r2SCAN with hybrid band edges run on amorphous Ta0.7Al0.3O2.2 on 4H-SiC (remark: a learned potential made the glass; this method failed a lab check: barrier for electrons) finished: electron barrier = 0.314 eV
DFT-r2SCAN run on film of CuTa on amorphous Al₂O₃ (remark: a learned potential made the glass; this method failed a lab check: effective work function on HfO₂) finished: effective work function = 4.003 eV